First-principles data

Crystal & Symmetry & Theory & Result \\
\hline
Zn$_{2}$Pd$_{3}$Mg & #123 & DFT (r2SCAN) & closest Pd–Zn contact distance 2.62 Å; closest Mg–Pd contact distance 2.76 Å \\
BiIn$_{2}$Ba$_{8}$ & #12 & DFT (r2SCAN) & closest Ba–In contact distance 3.52 Å; closest Ba–Bi contact distance 3.65 Å \\
NaBaSc(BO3)2 & R-3 & DFT (r2SCAN) & closest B–O contact distance 1.37 Å; closest Sc–O contact distance 2.09 Å; closest Na–O contact distance 2.39 Å; closest Ba–O contact distance 2.78 Å \\
Y13Sc3 & Amm2 & DFT (r2SCAN) & closest Sc–Sc contact distance 3.45 Å; closest Y–Sc contact distance 3.48 Å; closest Y–Y contact distance 3.48 Å \\
AgCaScTe3 & C2/m & r2SCAN+rVV10 & closest Ag–Te contact distance 2.77 Å; closest Sc–Te contact distance 2.93 Å; closest Ca–Te contact distance 3.17 Å \\
In$_{3}$Ru$_{2}$La$_{2}$ & #2 & DFT (r2SCAN) & closest La–Ru contact distance 2.51 Å; closest Ru–In contact distance 2.74 Å \\
Pd$_{3}$Ni$_{7}$ & #12 & DFT (r2SCAN) & closest Ni–Pd contact distance 2.52 Å; closest Ni–Ni contact distance 2.53 Å \\
Ni2ZrSnO6 & R3 & r2SCAN+U & closest Sn–O contact distance 2.03 Å; closest Zr–O contact distance 2.04 Å; closest Ni–O contact distance 2.05 Å \\
In$_{3}$Ca$_{9}$N$_{2}$ & #164 & DFT (r2SCAN) & closest Ca–N contact distance 2.34 Å; closest Ca–In contact distance 3.51 Å \\
Cu$_{2}$SrF$_{11}$ & #140 & DFT (r2SCAN) & closest Cu–F contact distance 1.75 Å; closest F–F contact distance 1.80 Å; closest Sr–F contact distance 2.47 Å \\
Ga$_{6}$Au$_{12}$Ba & #166 & DFT (r2SCAN) & closest Au–Ga contact distance 2.59 Å; closest Ba–Au contact distance 3.38 Å \\
PaPb$_{3}$Na$_{2}$Se$_{6}$ & #12 & r2SCAN+rVV10 & closest Pa–Se contact distance 2.86 Å; closest Na–Se contact distance 3.00 Å; closest Pb–Se contact distance 3.00 Å \\